DFT results

Formula; Space group; System; Method; Remark; Result
ZrVSn; No. 139; -; AM05; -; density of states within about 0.4 eV of the Fermi level 0.763 states/eV per atom
In2Al4N3Sb3; No. 156; -; r²SCAN+SOC; -; density of states within about 0.4 eV of the Fermi level 0.168 states/eV per atom
Ga4BiSb3; P-43m; -; optB88-vdW; -; "density of states within about 0.4 eV of the Fermi level 0.077 states/eV per atom; energy of mixing from GaSb and GaBi in the F-43m structure 5.664 meV/atom"
WCo3Al2; No. 123; -; DFT (r2SCAN); -; density of states within about 0.4 eV of the Fermi level 0.461 states/eV per atom
V2NiPd5; I4/mmm; -; r²SCAN+rVV10; doubtful; "density of states within about 0.4 eV of the Fermi level 0.922 states/eV per atom; spin polarisation near the Fermi level 74.54 %; largest spin moment on one atom 1.738 μB; energy of mixing from VPd3 and VNi3 in the Pm-3m structure 27.86 meV/atom"
Ta3Te2; No. 139; -; vdW-DF-cx; -; density of states within about 0.4 eV of the Fermi level 0.538 states/eV per atom
Hf8Fe3Ni; No. 89; -; DFT (PBEsol); -; "density of states within about 0.4 eV of the Fermi level 1.009 states/eV per atom; shear modulus (Hill average) 38.44 GPa; Young's modulus (Hill average) 105.9 GPa; elastic constant C11 199.5 GPa; elastic constant C12 166.8 GPa; elastic constant C13 85.29 GPa"
Ga7NSb6; I-4m2; -; TM; -; density of states within about 0.4 eV of the Fermi level 0.128 states/eV per atom
Sr2MnO3; No. 12; -; OFR2; -; "density of states within about 0.4 eV of the Fermi level 0.126 states/eV per atom; spin polarisation near the Fermi level -1.25 %; largest spin moment on one atom 3.203 μB"
La8SeO3; No. 8; -; DFT (LDA); -; density of states within about 0.4 eV of the Fermi level 1.097 states/eV per atom
CoSn2; Fm-3m; -; DFT (r2SCAN); -; "density of states within about 0.4 eV of the Fermi level 0.552 states/eV per atom; highest zone-centre vibration of the computed cell 198.5 cm⁻¹"
SrPdSn3; No. 42; -; HISS; -; density of states within about 0.4 eV of the Fermi level 0.267 states/eV per atom
FeNi5; P2/m; -; hybrid DFT (HSE06); -; "density of states within about 0.4 eV of the Fermi level 0.286 states/eV per atom; spin polarisation near the Fermi level -20.78 %; largest spin moment on one atom 3.479 μB"
Ge5Si3C6; Cm; -; hybrid DFT (HSE06); -; density of states within about 0.4 eV of the Fermi level 0.085 states/eV per atom
ZrPtZnIn; Imm2; -; DFT (r2SCAN); -; density of states within about 0.4 eV of the Fermi level 0.344 states/eV per atom
Zr3WSSe7; No. 6; lattice fixed to that of Mo3WSSe7; mTASK; -; density of states within about 0.4 eV of the Fermi level 0.278 states/eV per atom
Hf5TiMo2Ga4; Cm; -; DFT (PBEsol); -; "density of states within about 0.4 eV of the Fermi level 0.464 states/eV per atom; shear modulus (Hill average) 65.59 GPa; Young's modulus (Hill average) 171.0 GPa; highest zone-centre vibration of the computed cell 250.3 cm⁻¹; energy of mixing from Ti3MoGa2 and Hf3MoGa2 in the Cmmm structure 20.61 meV/atom; Poisson's ratio (Hill average) 0.303"
Ti6InBi; No. 187; -; MS-PBEl; -; density of states within about 0.4 eV of the Fermi level 1.219 states/eV per atom
SrAuZn2Si; Fmm2; -; HSE12+SOC; -; "density of states within about 0.4 eV of the Fermi level 0.264 states/eV per atom; energy of mixing from SrAuZn3 and SrAuSi3 in the I4mm structure -98.27 meV/atom"
CoNiB; No. 69; -; AM05; -; "density of states within about 0.4 eV of the Fermi level 1.008 states/eV per atom; spin polarisation near the Fermi level -20.09 %; largest spin moment on one atom 0.643 μB"
Hf2SnS4Te2; No. 8; -; r²SCAN+D3(BJ); -; "density of states within about 0.4 eV of the Fermi level 0.188 states/eV per atom; highest zone-centre vibration of the computed cell 314.4 cm⁻¹"
Pt2CuAl; P4/mmm; -; HISS; -; density of states within about 0.4 eV of the Fermi level 0.166 states/eV per atom
Sc6IrRu3Tl2; No. 107; -; SG4; -; "density of states within about 0.4 eV of the Fermi level 0.413 states/eV per atom; energy of mixing from Sc3Ru2Tl and Sc3Ir2Tl in the P4/mmm structure -13.16 meV/atom"
RuNi3Si8; No. 221; -; DFT (r2SCAN); -; density of states within about 0.4 eV of the Fermi level 0.212 states/eV per atom
Sr2Ca2Ru4SiGe3; No. 107; (001) in-plane biaxial strain of +2.4%, no out-of-plane cell relaxation; r²SCAN+SOC; -; "density of states within about 0.4 eV of the Fermi level 0.364 states/eV per atom; energy relative to the unstrained cell 16.07 meV/atom; mean in-plane stress, positive in tension 4.695 GPa"
LaYRu2Co2B4; C222; -; MS2; -; density of states within about 0.4 eV of the Fermi level 0.374 states/eV per atom
InGaSb2Se2Te4; No. 6; -; r²SCAN+D3(BJ); -; density of states within about 0.4 eV of the Fermi level 0.208 states/eV per atom
Ti4NbWAl6; C2/m; -; HISS; -; density of states within about 0.4 eV of the Fermi level 0.457 states/eV per atom
Ca4AlCo3O10; Cm; -; DFT (PBEsol); -; "density of states within about 0.4 eV of the Fermi level 0.466 states/eV per atom; spin polarisation near the Fermi level -61.16 %; largest spin moment on one atom 2.490 μB"
Sr4MgZnAl2In4; No. 1; -; r²SCAN+D3(BJ); -; "density of states within about 0.4 eV of the Fermi level 0.369 states/eV per atom; energy of mixing from Sr2MgAlIn2 and Sr2ZnAlIn2 in the Cm structure 3.367 meV/atom"
SnHfTa2S8; No. 10; -; DFT (LDA); -; density of states within about 0.4 eV of the Fermi level 0.404 states/eV per atom
Ta10VMo; No. 12; -; DFT (PBEsol); -; "density of states within about 0.4 eV of the Fermi level 1.249 states/eV per atom; shear modulus (Hill average) 63.90 GPa; Young's modulus (Hill average) 174.2 GPa; Poisson's ratio (Hill average) 0.363; longitudinal speed of sound in a polycrystal 4.328 km/s; transverse speed of sound in a polycrystal 2.007 km/s"